First-principles data

formula & symmetry & case & theory & volume [Å³/atom] \\
\hline
Ni5Pt3CoFe3 & Pmm2 & biaxially strained by +3% in the (001) plane & PET-OMat-S (machine-learned potential) & 12.7 \\
AgInMo2O8 & I-4 & at 20 GPa & CHGNet 0.3.0 (machine-learned potential) & 11.0 \\